Calculations on a (101)-cut slab of Hf3PdRu2 (film thickness ~12 Å, {310}-oriented with respect to the parent cubic axes, Fe in place of the outermost Ru) with r²SCAN yield a magnetic moment of 0.21 μB per atom.
Calculations on the (110) facet of As2LaU (No. 123) (8.8 Å slab) with PBEsol+D3(BJ) yield a magnetic moment of 0.64 μB per atom.
With PBEsol, we obtain for AlB2-type B2Tb a magnetic moment of 2.09 μB per atom.
With rMS-RPBEl, we obtain for the (100) facet of As2CoCr (No. 31) (3.5 Å slab) a magnetic moment of 0.97 μB per atom.